Computed values

[r²SCAN+rVV10] C14H16MnN2O6 [P21/c]: conduction-band effective mass along b = 3.5 mₑ, m_e* (10° from [100]) = 3.8 mₑ, effective electron mass at 10° to the ab-plane normal = 6.3 mₑ
[r²SCAN+rVV10] In3AsSe6 [P-1]: effective mass m_n* for electrons 12° away from [11̄0] = 0.26 mₑ, m_e* at 35° from the (100) plane normal = 0.35 mₑ, effective electron mass at 15° to the ab-plane normal = 0.46 mₑ
[r²SCAN+rVV10] NbK₂I₂Br₄ [C2/m]: m_e* (8° from [100]) = 1.7 mₑ, effective electron mass at 8° to the ab-plane normal = 2.3 mₑ, conduction-band effective mass along b = 2.7 mₑ
[r²SCAN+U] Dy2Co(SO4)2(TeO3)2 [P-1]: a-axis electron effective mass = 24 mₑ
[r²SCAN+U] Lu2MgWO6 [P1]: m_e* at 15° from the (100) plane normal = 7.2 mₑ, effective electron mass at 18° to the ab-plane normal = 11 mₑ, effective electron mass along a direction 4° from [010] = 32 mₑ
[r²SCAN+rVV10] C₁₄H₂₀ClN [P2₁]: a-axis electron effective mass = 3.6 mₑ, conduction-band effective mass along b = 4.5 mₑ, electron effective mass perpendicular to the ab plane = 48 mₑ
[r2SCAN] RaNaBS₃ [C2/m]: electron effective mass along the c axis = 0.98 mₑ, conduction-band effective mass along b = 1.1 mₑ, electron effective mass perpendicular to the bc plane = 4.1 mₑ
[r2SCAN] V₂Ba₂Te₂O₁₁ [P2₁/m]: conduction-band effective mass along b = 8.2 mₑ, a-axis electron effective mass = 14 mₑ
[r2SCAN] RhAlLi₂O₄ [C2/m]: electron effective mass at 4° from the c axis = 0.65 mₑ, conduction-band effective mass along b = 1.4 mₑ, m_e* at 4° from the (100) plane normal = 23 mₑ
[r²SCAN+U] V₃K₂CsF₁₂ [P1̄]: effective mass m_n* for electrons 13° away from [011̄] = 45 mₑ
[r2SCAN] TiFeRbS₃ [Cmcm]: a-axis electron effective mass = 0.67 mₑ, electron effective mass along the c axis = 3.5 mₑ, conduction-band effective mass along b = 9.5 mₑ
[r²SCAN+rVV10] BaSbO2At [Cmcm]: electron effective mass along the c axis = 0.60 mₑ, conduction-band effective mass along b = 0.76 mₑ, a-axis electron effective mass = 0.95 mₑ